{"compound": "amorphous Al2O3 with 7.2 OH per nm²", "system": "reaction O-H* + AlMe2(OiPr) → O-AlMe2* + iPrOH (AlMe2(OiPr) = isopropoxodimethylaluminium) at a full inhibitor layer of acetylacetone (enol) (bound by Hacac + OH* → C5H7O2* + H2O; 3.6 per nm²), 1.11 nm² cell, gas at 10 Pa", "method": "transition-state theory on r2SCAN+rVV10", "remark": "not checked against measurements; one patch of a glass that a learned potential made; the slab has a lower form; with estimated vibrations", "log10(r_net / s⁻¹) per site at 150 °C, competing reactions neglected": -12.4, "log10(r_net / s⁻¹) per site at 250 °C, competing reactions neglected": -9.1, "log10(r_net / s⁻¹) per site at 350 °C, competing reactions neglected": -8.0}
{"compound": "the gas-phase ion-pair formation e⁻ + NMe → N⁺ + CH3⁻ + e⁻", "method": "r2SCAN-D4//ωB97X-D3(BJ)", "remark": "not checked against measurements", "0 K thermochemical limit for the reaction [eV]": 18.07}
{"compound": "3C-SiC", "space_group": "F-43m", "system": "interstitial As, charge +5, no free-carrier scattering, 1e20 defects/cm³, 300 K, relaxation-time approximation", "method": "HSE06 (partly with r2SCAN force constants) + T-matrix and Boltzmann transport", "remark": "the same calculation in r2SCAN missed its lab check on dopants that give free carriers; the defect's scattering is probably a little low; may not be converged in the phonon mesh", "ν at 50% cumulative κL [THz]": 1.9, "phonon MFP at 50% thermal conductivity accumulation [nm]": 3000}
{"compound": "amorphous InGaZnO_x (In/Ga/Zn molar ratio 1/1/4)", "system": "O atom (bonded to 1 In, 1 Ga and 2 Zn; 2.67 Å from the defect) at interstitial H (charge +1; as a hydroxyl; nearest metals Zn at 2.4 Å, Ga at 2.5 Å, Zn at 2.7 Å, Zn at 2.7 Å and Zn at 2.7 Å)", "method": "r2SCAN meta-GGA", "remark": "such values missed their lab check; a learned potential made the glass; includes a lasting rearrangement of the glass", "¹⁷O quadrupole coupling constant (C_Q) [MHz]": 3.49, "ηQ": 0.07}
{"compound": "hexagonal boron nitride", "system": "N-site vacancy (VN), at the measured lattice, charge -1, atom: B with 2 N at 1.57 Å and 2 B at 2.03 to 2.06 Å, 1.1 Å from the defect", "method": "HSE06 ΔSCF on r2SCAN geometries", "remark": "such values missed their lab check, which had only other elements", "B 1s XPS chemical shift relative to the defect-free host [eV]": -1.89}
{"compound": "polar orthorhombic HfO2(111) thin film (space group Pca2_1) with silicon-terminated NiSi2(111) top and bottom electrodes shorted together", "system": "film thickness 6 cation planes, fluorite-structured NiSi2 strained in-plane to match the film, atomically sharp interfaces, single-domain state, P measured from cubic fluorite", "method": "r2SCAN+rVV10", "remark": "the same calculation in HSE06 missed its lab check; the electrode is strained by up to 6.5%", "electron barrier height for polarization directed away from the interface [eV]": 1.26, "electron injection barrier at the electrode to which the polarization points [eV]": 1.74, "hole barrier height for polarization directed away from the interface [eV]": 3.72, "hole Schottky barrier height with polarization pointing toward the interface [eV]": 3.24}
{"compound": "lone Rh ad-atom on Ti(0001)", "system": "no reaction with the surface", "method": "RPBE", "remark": "the same calculation in r2SCAN+rVV10 missed its lab check; the slab's magnetism may be an artefact", "atomic binding energy to the surface, referenced to the atom in vacuum (positive if bound) [eV]": 6.16}
{"compound": "monolayer MoS2, after replacing 11.5 S per nm² by F", "system": "removal of one surface atom as MoF6(g), 1.40 nm² cell", "method": "HSE06//r2SCAN+rVV10", "remark": "not checked against measurements; an upper bound", "removal energy at the easiest site found, with any ligands taken from the surface [eV]": 11.51}
{"compound": "β-Si3N4(0001) with 6.0 OH and 6.0 NH per nm²", "system": "reaction Ru(cymene)(chd) → Ru(cymene)* + chd (Ru(cymene)(chd) = (1,3-cyclohexadiene)(p-cymene)ruthenium), 1.50 nm² cell, gas at 10 Pa", "method": "transition-state theory on optB88-vdW//r2SCAN+rVV10", "remark": "r2SCAN+rVV10 missed its lab check on sticking probabilities; a lower path may exist; from a constrained structure, not a true saddle; the slab has a lower form; with estimated vibrations", "log10(k/s⁻¹) from the adsorbed state at 250 °C": -16.9}
{"compound": "amorphous InGaZnO4 of low density (5.53 g/cm³)", "system": "O atom (of a hydroxyl; neighbours Ga at 2.03 Å (which has 5 O), In at 2.08 Å (4 O); H at 0.981 Å; 0.98 Å from the defect) at interstitial H (charge +1; as a hydroxyl; nearest metals Ga at 2.4 Å, In at 2.7 Å, Ga at 2.8 Å, Zn at 2.9 Å and In at 3.5 Å)", "method": "LAK on r2SCAN geometries", "remark": "such values missed their lab check; a learned potential made the glass", "¹⁷O quadrupole coupling constant (C_Q) [MHz]": 6.81, "ηQ": 0.70}
{"compound": "SiClF2(ads) → SiF2(ads) + Cl(ads) on Si-terminated NiSi2(111)", "method": "harmonic transition-state theory on rev-vdW-DF2", "remark": "this method missed its lab check on barriers", "lg(k_fwd/s⁻¹) at 200 °C": 4.0, "lg(k_fwd/s⁻¹) at 300 °C": 5.4, "lg(k_fwd/s⁻¹) at 400 °C": 6.5, "log10 of the reverse rate coefficient in s⁻¹ per surface site at 300 °C, for unit coverages of the reacting species": 6.8}
{"compound": "amorphous InGaZnO_x (In/Ga/Zn molar ratio 2/1/1)", "system": "O atom (bonded to 4 In; 3.26 Å from the defect) at an O vacancy holding two H (charge +2; as one H on metal and a hydroxyl; the missing O was bonded to 1 In, 1 Ga and 1 Zn; nearest metals Ga at 1.8 Å, Zn at 2.1 Å, In at 2.1 Å, Ga at 3.0 Å and Zn at 3.6 Å)", "method": "LAK on r2SCAN geometries", "remark": "such values missed their lab check; a learned potential made the glass; includes a lasting rearrangement of the glass", "¹⁷O quadrupole coupling constant (C_Q) [MHz]": -1.23}
{"compound": "gas-phase oxidative addition Ru(dmbd)(CO)2 + Si2H6 → Ru(SiH3)2(dmbd)(CO)2", "system": "dmbd: 2,3-dimethylbutadiene", "method": "PW6B95-D3(BJ)//ωB97X-D3(BJ)", "remark": "the same calculation in ωB97M-V missed its lab check on activation energies", "activation enthalpy at 298 K relative to the separated reactants on the singlet surface [kJ mol⁻¹]": -29.8}
{"compound": "surface reaction CH3C(N)NH2_ads → CH3C(N)NH_ads + H_ads on single-crystal Co(0001)", "method": "harmonic transition-state theory on rev-vdW-DF2", "remark": "this method missed its lab check on barriers", "lg(k_fwd/s⁻¹) at 200 °C": 3.6, "lg(k_fwd/s⁻¹) at 300 °C": 5.2, "lg(k_fwd/s⁻¹) at 400 °C": 6.2, "log10 of the reverse rate coefficient in s⁻¹ per surface site at 300 °C, for unit coverages of the reacting species": 4.3}
{"compound": "O diffusion toward the bulk at the Si-terminated CoSi2(111) surface", "system": "2.0 O atoms/nm², from the lowest-energy site within 2.58 Å below the surface to the lowest-energy site at a depth of 2.58–5.16 Å", "method": "RPBE on rescaled rev-vdW-DF2 geometries", "remark": "not checked against measurements; the thin clean slab is slightly more stable with its upper planes slid", "overall energy barrier without zero-point correction [eV]": 0.75}
{"compound": "bare Ru(0001) surface", "system": "tricarbonyl(trimethylenemethane)ruthenium adsorbed on a full inhibitor layer of trimethoxy(propyl)silane (bound by Si(nPr)(OMe)3 → SiC6H15O3* + ½ H2; 1.9 per nm²), in-plane cell area 1.57 nm²", "method": "transition-state theory on optB88-vdW//r2SCAN+rVV10", "remark": "not checked against measurements; with estimated vibrations", "log10 of the rate coefficient for molecular desorption in s⁻¹ at 150 °C": 11.1, "log10 of the rate coefficient for molecular desorption in s⁻¹ at 250 °C": 12.4}
{"compound": "gas-phase reaction Zn(C2H5)F → Zn(C2H5) + F", "method": "r2SCAN+rVV10//PBE0-D3(BJ)", "remark": "not checked against measurements", "reaction enthalpy at 298 K [kJ mol⁻¹]": 532.4}
{"compound": "the reaction CH3NHCH2* → CH3NHCH* + H* on Al/Co-terminated CoAl(110)", "method": "RPBE//rev-vdW-DF2", "activation energy (Ea) relative to the adsorbed reactant state [eV]": 0.27}
{"compound": "gaseous InMe2(NHMe)", "system": "name: dimethyl(methylamido)indium", "method": "binary-encounter-Bethe (BEB) theory on Hartree-Fock orbitals with an ωB97M-V threshold", "remark": "not checked against measurements", "total EI cross section (8 eV) [Å²]": 0.00407, "total EI cross section (10 eV) [Å²]": 0.404, "total EI cross section (12 eV) [Å²]": 1.15, "total EI cross section (15 eV) [Å²]": 2.50, "total EI cross section (20 eV) [Å²]": 5.95, "total EI cross section (30 eV) [Å²]": 10.7}
{"compound": "one Ge adatom on unsupported puckered single-layer GeSe", "method": "rev-vdW-DF2", "remark": "the same atoms are lower as another defect; such values missed their lab check", "(0/+) donor level above the valence band [eV]": 0.13, "(0/+) donor level below the conduction band [eV]": 1.06, "CTL (+1/0) w.r.t. vacuum [eV]": -4.58, "(-/0) acceptor level above the valence band [eV]": 1.09, "(-/0) acceptor level below the conduction band [eV]": 0.10, "CTL (0/-1) w.r.t. vacuum [eV]": -3.63}
{"compound": "wurtzite ZnO", "space_group": "P63mc", "system": "Cr on Zn's site", "method": "r2SCAN with HSE06 band edges", "remark": "a further charge may be stable; this method missed its lab check", "highest stable charge q [e]": 2, "lowest stable charge state q [e]": 0.00}
{"compound": "low-cristobalite SiO2 (101) facet terminated by single silanols at 4.9/nm²", "system": "Mg atom (in H2MgN; bonded to N, and to 2 O of the surface) of the adsorbed product of the step O-Mg(C5H5)* + NH3 → O-Mg(NH2)* + CpH (earlier: MgCp2 binds at O-H and loses Cp as CpH), θ = 0.61 nm⁻²", "method": "r2SCAN ΔSCF on r2SCAN+rVV10 geometries", "remark": "not checked against measurements; the product may have lower forms", "core-level Mg 2p3/2 binding-energy shift (relative to Mg bonded to 10 C in gaseous MgCp2) [eV]": -0.31, "initial-state part of the Mg 2p3/2 shift (relative to Mg bonded to 10 C in gaseous MgCp2) [eV]": -0.43, "final-state (screening) part of the Mg 2p3/2 shift (relative to Mg bonded to 10 C in gaseous MgCp2) [eV]": 0.12}
{"compound": "gas-phase reaction Mo(EtCp)(CO)2(NO) → Mo(CO)2(NO) + EtCp", "method": "a collision-limit estimate on CCSD(T)//PBE0-D3(BJ)", "remark": "not checked against measurements; a large T1 diagnostic; the program warned about an electronic state", "log10(k∞,max/s⁻¹) at 200 °C": -38.3, "log10(k∞,max/s⁻¹) at 300 °C": -27.9, "log10(k∞,max/s⁻¹) at 400 °C": -20.5}
{"compound": "T-phase (P42/nmc) ZrO2 (110) film with 6 layers of metal ions and vacuum on both sides", "system": "Miller indices refer to a 3.6 × 3.6 × 5.2 Å cell, 1 O per 26 Å² cell on each surface replaced by 2 F each", "method": "r2SCAN+rVV10", "remark": "not checked against measurements; it may have no barrier to the lower form; only metastable", "σ_surf along the 5.08 Å cell vector (tension-positive convention) [N/m]": 0.63, "τ⊥ (surface stress normal to the 5.08 Å cell edge, tension positive) [N/m]": 2.40, "magnitude of the surface stress fxy (x along the 5.08 Å cell edge) [N/m]": 0.11}
{"compound": "gas-phase reaction Zr(N(CH3)2)4 + SiH3NHSiH3 → Zr(N(SiH3)2)(N(CH3)2)3 + HN(CH3)2", "system": "second reactant: a molecular model of an imide bridge; surface modeled: silicon nitride", "method": "ωB97X-D3(BJ)", "ΔrS(298 K, 1 bar) [J/(mol K)]": -19.7, "ZPE correction to ΔH_rxn [kJ mol⁻¹]": 8.1}
{"compound": "amorphous HfO2 between W(110) electrodes with 6.2 more O per nm²", "system": "W atom (bonded to 2 O at 2.04 to 2.09 Å and 8 W at 2.64 to 3.26 Å; in the electrode's outer plane) in a stack", "method": "r2SCAN meta-GGA", "remark": "one small model of the interface; the stack has a lower, rebuilt form", "Bader atomic charge QB(W) in the electronic ground state [e]": 0.70}
{"compound": "amorphous InGaZnO_x (In/Ga/Zn molar ratio 1/1/2)", "system": "O atom (of a hydroxyl; neighbours Zn at 1.95 Å (which has 4 O), Zn at 2.13 Å (4 O), In at 2.22 Å (6 O); H at 0.996 Å; 1.0 Å from the defect) at interstitial H (charge -1; as a hydroxyl; nearest metals Zn at 2.3 Å, Zn at 2.4 Å, In at 2.5 Å, Ga at 2.6 Å and Ga at 2.8 Å)", "method": "HSE06 on r2SCAN geometries", "remark": "such values missed their lab check; a learned potential made the glass; it may ionize in a larger cell; metals trap two of the electrons, and in HSE06 such forms are almost never as stable as charge +1", "¹⁷O quadrupole coupling constant (C_Q) [MHz]": -4.44, "ηQ": 0.60}
{"compound": "polar orthorhombic (Pca21) Hf0.5Zr0.5O2 with Ti on 6.25% of the cation sites", "system": "(111) film at +1% biaxial strain, one quasi-random Hf15Zr15Ti2O64 cell, uniform polarization reversal with oxygen crossing the cation planes, through Pbcm", "method": "r2SCAN+rVV10", "average anion displacement during polarization switching, measured against the cations [Å]": 0.730, "mean effective charge of an anion over its switching displacement [e]": -2.04}
{"compound": "the gas-phase dissociative ionization e⁻ + Si(OH)2(OEt) → Si(OH)(OEt)⁺ + OH + 2 e⁻", "method": "ωB97M-V//ωB97X-D3(BJ)", "remark": "not checked against measurements", "0 K thermochemical limit for the reaction [eV]": 11.91}
{"compound": "molybdenum (Mo)", "space_group": "Im-3m", "system": "N_i at the ⟨100⟩ edge dislocation, b = ⟨100⟩, line direction ⟨011⟩, slip plane (011), defect spacing of 8.9 Å along the line", "method": "r2SCAN on PBEsol geometries", "remark": "this method missed its lab check in other metals", "Eb to the dislocation, positive if attractive [eV]": 2.64}
{"compound": "HfO2 in the polar orthorhombic (Pca2₁) phase with anion-site N (3.12%) and compensating vacancies on 1.56% of the O sites", "system": "Hf32O61N2 supercell, 0% biaxial strain in the (111) film plane", "method": "r2SCAN meta-GGA", "remark": "not checked against measurements", "cell parameter a [Å]": 5.253, "lattice constant b [Å]": 5.032, "c lattice parameter [Å]": 5.075}
{"compound": "beta-Ga2O3", "space_group": "C2/m", "system": "vacancy of O next to interstitial H, on the O site with 3 Ga neighbours at a mean 1.91 Å, net spin 1 μB at charge +2 and 0 μB at charge +1, in a metastable form at charge +1", "method": "HSE06 + one-dimensional multiphonon theory", "remark": "one charge is never the lowest (negative U); the pair isn't bound at some charges; the host also self-traps holes; the repulsion is overstated; such values missed their lab check badly, and real capture can be far faster", "hole capture cross section by direct multiphonon emission at 300 K for the defect in charge state +1 [cm²]": 2.5e-22, "hole capture cross section by direct multiphonon emission at 150 K for the defect in charge state +1 [cm²]": 2.6e-24, "hole capture cross section by direct multiphonon emission at 450 K for the defect in charge state +1 [cm²]": 3e-21, "direct multiphonon hole capture coefficient at 300 K for the defect in charge state +1 [cm³/s]": 1.5e-15, "Ea of the hole-capture cross-section σp(T) around 300 K (initial charge state q = +1) [eV]": 0.17}